1. W (110), bare, reaction Mo(cht)(CO)3 → Mo(cht)(CO)2* + CO* (Mo(cht)(CO)3 = tricarbonyl(cycloheptatriene)molybdenum) at a full inhibitor layer of butanethiol (bound by BuSH → C4H9S* + ½ H2; 6.1 per nm²), in-plane cell area 1.48 nm²: rev-vdW-DF2//r2SCAN+rVV10 (remark: not checked against measurements; from a constrained structure, not a true saddle; its electronic state is in doubt; the inhibitors move aside, over an unknown barrier) activation barrier (from the adsorbed state) 8.36 eV
2. Mo (110), bare, reaction CoCp2 → Co(C5H5)* + C5H5* (CoCp2 = bis(cyclopentadienyl)cobalt), in-plane cell area 1.12 nm²: r2SCAN+rVV10 (remark: this method missed its lab check on barriers; crowded by its periodic images; from a constrained structure, not a true saddle; the adsorbed molecule has a nearly broken bond) activation barrier (from the adsorbed state) 1.56 eV
3. bare TaN(100) (cubic, distorted), reaction HfCp(NMe2)3 → C11H22HfN3* + H* (by C-H scission, on the surface's metal atoms; HfCp(NMe2)3 = (cyclopentadienyl)tris(dimethylamido)hafnium), in-plane cell area 1.54 nm²: RPBE//r2SCAN+rVV10 (remark: r2SCAN+rVV10 missed its lab check on barriers; a structure isn't fully relaxed; includes a rearrangement of the surface; its electronic state is in doubt; the ideal slab's distortion is peculiar to this cell) activation barrier (from the adsorbed state) 1.21 eV
4. β-Si3N4(0001) with 6.0 OH and 6.0 NH per nm², carrying the product of O-H* + Mo(NtBu)2(NMe2)2 → O-Mo(NtBu)2(NMe2)* + HNMe2, reaction Mo(NtBu)2(NMe2)* + H2 → MoH(NtBu)2* + HNMe2, in-plane cell area 1.50 nm²: HSE06-D3(BJ)//r2SCAN+rVV10 (remark: not checked against measurements; the adsorbed and transition states count from slightly different forms of the surface; the precursor's own reaction is doubtful; the reference surface relaxed to a lower form; the slab has a lower form) activation barrier (from the adsorbed state) 1.51 eV
5. bare TiN(100), reaction Mo(CO)6 → Mo(CO)5* + CO* at a full inhibitor layer of pivalic acid (bound by tBuCOOH → C5H9O2* + ½ H2; 3.9 per nm²), 1.78 nm² cell: rev-vdW-DF2//r2SCAN+rVV10 (remark: not checked against measurements; from a constrained structure, not a true saddle; its electronic state is in doubt; the reference layer relaxed to a lower form) activation barrier (from the adsorbed state) 6.21 eV
6. hexagonal La2O3(0001) surface with a hydroxyl density of 10.0 OH/nm², reaction O-H* + MoCl5 → O-MoCl4* + HCl at a full inhibitor layer of aniline (bound by aniline + OH* → C6H6N* + H2O; 3.3 per nm²), in-plane cell area 1.20 nm²: r2SCAN+rVV10 (remark: not checked against measurements; a surface atom is drawn up, over an unknown barrier; from a constrained structure, not a true saddle; the adsorbed precursor is ionized, so this holds only at about one per cell; the reference layer relaxed to a lower form; the slab has a lower form; the surface has many forms, and lower ones may exist; the true top may be higher) activation barrier (from the adsorbed state) 1.12 eV
7. Ru (0001), bare, reaction MoO2(acac)2 → MoO2(acac)* + acac* (MoO2(acac)2 = bis(acetylacetonato)dioxomolybdenum), in-plane cell area 1.57 nm²: optB88-vdW//r2SCAN+rVV10 (remark: r2SCAN+rVV10 missed its lab check on barriers; a bond of the adsorbed molecule is much longer than in the gas; a higher saddle may lie on the way; an unconfirmed saddle) activation barrier (from the adsorbed state) 0.60 eV
8. a-HfO2 (6.7 OH/nm²), reaction O-H* + Hf(OiPr)4 → O-Hf(OiPr)3* + iPrOH (Hf(OiPr)4 = tetraisopropoxohafnium), in-plane cell area 2.39 nm²: optB88-vdW//r2SCAN+rVV10 (remark: r2SCAN+rVV10 missed its lab check on barriers; one patch of a glass that a learned potential made) activation barrier (from the adsorbed state) 0.77 eV, transition-state energy (relative to the separated reactants) -2.59 eV
9. amorphous Al2O3 with 7.2 OH per nm², carrying the product of O-H* + Ru(C6H6)(chd) → O-Ru(C6H6)(chd·H)*, reaction Ru(C6H6)(chd·H)* + H2 → Ru(chd·H)(H2)* + C6H6 (with the co-reactant's H-H bond parted), 1.11 nm² cell: HSE06-D3(BJ)//r2SCAN+rVV10 (remark: not checked against measurements; a higher saddle may lie on the way; a lower path may exist; one patch of a glass that a learned potential made; the slab has a lower form) activation barrier (from the adsorbed state) 1.00 eV, transition-state energy (relative to the separated reactants) 0.86 eV
10. (110)-oriented silicon terminated with one hydrogen per topmost surface atom, reaction Si-H* + Hf(NEtMe)4 → Si-NEtMe* + HfH(NEtMe)3 (Hf(NEtMe)4 = tetrakis(ethylmethylamido)hafnium), in-plane cell area 1.25 nm²: HSE06-D3(BJ)//r2SCAN+rVV10 (remark: r2SCAN+rVV10 missed its lab check on barriers; crowded by its periodic images; from a constrained structure, not a true saddle) activation barrier (from the adsorbed state) 1.38 eV
11. methylated amorphous SiO2 (a model of SiOCH), with 2.8 Si-CH3 and 1.4 OH per nm², carrying the product of O-H* + MoCp2H2 → O-MoH2(C5H5)* + CpH, reaction MoH2(C5H5)* + H2 → MoH3* + CpH, in-plane cell area 1.45 nm²: ωB97M-V//r2SCAN+rVV10 (remark: not checked against measurements; a higher saddle may lie on the way; an unconfirmed saddle; one patch of a glass that a learned potential made; the slab may have a lower form) activation barrier (from the adsorbed state) 1.03 eV, transition-state energy (relative to the separated reactants) 0.79 eV
12. amorphous Ta2O5 with 4.7 OH per nm², carrying the product of O-H* + MoO2Br2 → O-MoO2Br* + HBr, reaction MoO2Br* + H2 → MoHOBr(OH)*, 1.27 nm² cell: r2SCAN+rVV10 (remark: not checked against measurements; one patch of a glass that a learned potential made; the precursor's own reaction is doubtful; the reference surface relaxed to a lower form; the slab has a lower form) activation barrier (from the adsorbed state) 1.60 eV, transition-state energy (relative to the separated reactants) 1.50 eV, reaction energy (from the separated reactants to the adsorbed products) 0.50 eV